{"formula": "an isolated pair of neutral Kr and Cs atoms", "case": "lowest electronic state found, the interaction energy over the bare nuclei's repulsion", "xc": "scalar-relativistic r2SCAN", "remark": "not checked against measurements", "Coulomb screening factor for atoms 2.2 Å apart": 0.000475, "Coulomb screening factor for atoms 2.4 Å apart": 0.000279, "Coulomb screening factor for atoms 2.6 Å apart": 0.000160, "Coulomb screening factor for atoms 2.8 Å apart": 8.99e-05, "Coulomb screening factor for atoms 3 Å apart": 4.94e-05, "Coulomb screening factor for atoms 3.25 Å apart": 2.3e-05}
{"formula": "a-Al2O3 (7.2 OH/nm²)", "case": "reaction HfCp2Cl2 → Hf(C5H5)2Cl* + Cl* (HfCp2Cl2 = dichlorobis(cyclopentadienyl)hafnium), slab cell with a surface area of 1.11 nm²", "xc": "HSE06-D3(BJ)//r2SCAN+rVV10", "remark": "r2SCAN+rVV10 missed its lab check on barriers; one patch of a glass that a learned potential made; the slab has a lower form", "activation barrier relative to the adsorbed state [eV]": 0.19, "ΔETS (vs. separated reactants) [eV]": -1.33}
{"formula": "CH2C(CH)CCH adsorbed on Ru/Si-terminated CsCl-type RuSi(110)", "xc": "RPBE//rev-vdW-DF2", "remark": "the same calculation in rev-vdW-DF2 missed its lab check", "formation energy relative to CH4(g) and H2(g) [eV]": 8.34}
{"formula": "breaking of the germanium-germanium bond in GeH2(OH)-GeH3 (a molecular model of germanium) by the HF2⁻ ion in water", "case": "3 more waters included explicitly, 1 mol dm⁻³ etchant, proceeds directly with no adduct", "xc": "LC-ωPBE-D3(BJ)/SMD//B3LYP-D4", "remark": "this method missed its lab check; the change with temperature is unreliable; the vibrations don't confirm a saddle; ωB97M-V's barriers for Ge and SiGe are far above those from measured etch rates", "log10 of the Eyring rate constant per bond (s⁻¹) at 80 °C and 1 M etchant": -10.1}
{"formula": "α-quartz SiO2", "sg": "P3221", "case": "Al on Si's site next to a vacancy of O, charge -1", "xc": "DFT-r2SCAN", "remark": "such values missed their lab check; the frozen core may make Si's shifts 10 to 20% too large", "initial-state Si 2p core-level shift ΔEB with respect to the perfect crystal for the atom at 1.9 Å from the defect centre [eV]": -1.77, "initial-state Si 2p core-level shift ΔEB with respect to the perfect crystal for the atom at 3.3 Å from the defect centre [eV]": -1.30, "initial-state Si 2p core-level binding-energy shift relative to the perfect crystal (single atom 3.5 Å from the defect center, lower value of the 2 inequivalent sites at that distance) [eV]": -1.32, "initial-state ΔEB(Si 2p) w.r.t. perfect crystal (one atom at r = 3.5 Å from defect center, higher-valued of 2 site types at this r) [eV]": -1.20, "initial-state Si 2p core-level shift ΔEB with respect to the perfect crystal for the atom at 3.8 Å from the defect centre [eV]": -0.83}
{"formula": "amorphous InGaZnO4 (a-InGaZnO4)", "case": "O atom (bonded to 1 In and 3 Zn; 3.35 Å from the defect) at interstitial H (charge +1; as a hydroxyl; nearest metals Zn at 2.3 Å, Zn at 2.4 Å, Zn at 2.5 Å, In at 2.5 Å and In at 2.7 Å)", "xc": "LAK on r2SCAN geometries", "remark": "such values missed their lab check; a learned potential made the glass", "¹⁷O quadrupole coupling constant (C_Q) [MHz]": -2.40}
{"formula": "(111)-cut slab of r-phase (R3) HfO2 with 5 cationic layers and vacuum on both sides", "case": "indexed on a 5.1 × 5.1 × 5.1 Å cell, 1×2 cell, with 1 × (O²⁻ added on the positive face and O²⁻ taken off on the negative face) per 88 Å² cell, faces named by its polarization as cut", "xc": "r2SCAN+rVV10", "remark": "not checked against measurements; the film left that phase as it relaxed, and what it became depends on the search", "bulk-referenced out-of-plane strain between cation planes 1 and 2 (labeled from the face with positive bound polarization charge) [%]": -1.1, "bulk-referenced out-of-plane strain between cation planes 2 and 3 (labeled from the face with positive bound polarization charge) [%]": -1.9, "bulk-referenced out-of-plane strain between cation planes 3 and 4 (labeled from the face with positive bound polarization charge) [%]": -1.5, "bulk-referenced out-of-plane strain between cation planes 4 and 5 (labeled from the face with positive bound polarization charge) [%]": -1.7}
{"formula": "the reaction CH3C(O)2CHC(CH)O* + O* → CH3C(O)2CHC(C)O* + OH* on Ru(10-11)", "xc": "r2SCAN+rVV10//rev-vdW-DF2", "remark": "the same calculation in rev-vdW-DF2 missed its lab check", "activation barrier from reactants adsorbed at infinite separation [eV]": 1.65}
{"formula": "Mn solute at the Σ19(116)[1-10] symmetric tilt GB in bcc Mo", "case": "substituted for Mo, areal solute concentration 1.63 atoms/nm²", "xc": "PBEsol + Landauer transport", "remark": "the same calculation in r2SCAN missed its lab check on pure metals' clean boundaries; what a magnetic solute adds depends strongly on the functional; the functionals differ on the solute's moment; may not be converged; its magnetic state is unsure", "segregation-induced change in GB specific resistance [fΩ m²]": -0.061, "area-specific resistance [fΩ m²]": 0.759, "mean probability of electron backscattering at the interface [%]": 49.1, "G/A (Landauer) [×10¹⁵ S/m²]": 0.6469}
{"formula": "the gas-phase dissociation Co(CO)(NO)(PF3)⁺ → Co(CO)(NO) + PF3⁺", "xc": "ωB97M-V//ωB97X-D3(BJ)", "remark": "not checked against measurements; spin-contaminated", "dissociation energy at 0 K [eV]": 5.22}
{"formula": "an isolated pair of neutral Na and Al atoms", "case": "lowest electronic state found, relative to the separate atoms", "xc": "scalar-relativistic PBE0", "remark": "not checked against measurements", "interatomic potential energy U(r) at r = 0.8 Å [eV]": 93.61, "interatomic potential energy U(r) at r = 0.9 Å [eV]": 57.38, "interatomic potential energy U(r) at r = 1 Å [eV]": 36.60, "interatomic potential energy U(r) at r = 1.1 Å [eV]": 24.39, "interatomic potential energy U(r) at r = 1.2 Å [eV]": 16.95, "interatomic potential energy U(r) at r = 1.3 Å [eV]": 12.22}
{"formula": "gaseous Rh(NH3)", "case": "name: amminerhodium", "xc": "ωB97M-V without VV10//ωB97X-D3(BJ)", "remark": "not checked against measurements", "isotropic static electronic polarizability [Å³]": 9.39}
{"formula": "the gas-phase reaction TiCl(OH)3 → TiCl(OH)2 + OH", "xc": "a collision-limit estimate on ωB97M-V//PBE0-D3(BJ)", "remark": "not checked against measurements", "upper-limit estimate of log10(k∞ / s⁻¹) at T = 200 °C": -27.4, "upper-limit estimate of log10(k∞ / s⁻¹) at T = 300 °C": -19.5, "upper-limit estimate of log10(k∞ / s⁻¹) at T = 400 °C": -13.9}
{"formula": "the gas-phase protolysis Ir(acac)(cod) + N2H4 → Ir(NH2NH)(cod) + Hacac", "case": "Hacac: acetylacetone (enol), acac: acetylacetonate, cod: 1,5-cyclooctadiene", "xc": "ωB97X-D3(BJ)", "Ir–O interatomic distance for the bond that reacts in the first reactant [Å]": 2.06, "Mayer bond order of the first reactant's reacting iridium–oxygen bond": 0.87, "Hirshfeld charge of Ir in the first reactant [e]": 0.20, "reacting H-N bond distance in reactant 2 [Å]": 1.02, "Mayer bond order (MBO) of the reactive H–N bond in the second reactant": 0.99}
{"formula": "gas-phase reaction Ir(dmamp)3 → Ir(dmamp)2 + dmamp", "case": "dmamp: 1-dimethylamino-2-methyl-2-propoxo", "xc": "PBE0-D3(BJ)", "remark": "not checked against measurements; the functionals disagree widely", "ΔH_diss(298 K) of the bond [kJ mol⁻¹]": 182.6, "reaction entropy at 298 K and 1 bar [J/(mol K)]": 264}
{"formula": "Si–Si backbond rupture by F⁻ in an aqueous medium at a Si(100) site modeled as SiHF-Si on an edge of a Si10 cage with H termination", "case": "microsolvated by 3 extra waters, 1 mol/L etchant, associative route", "xc": "ωB97M-V/C-PCM//B3LYP-D4", "remark": "this method missed its lab check; B3LYP-D4 and ωB97M-V disagree, so the saddle may be misplaced", "maximum Gibbs energy rise from the reactants or any minimum to a later transition state at 25 °C [kJ mol⁻¹]": 42.8, "log10 of the Eyring rate constant per bond (s⁻¹) at 25 °C and 1 M etchant": 5.3}